{"formula": "La7ReCl12", "sg": "R-3", "xc": "r2SCAN+rVV10", "formation energy [eV/atom]": -2.2}